r²SCAN gives SnPb₅O₈ (P1̄) an average electron effective mass of 0.92 mₑ.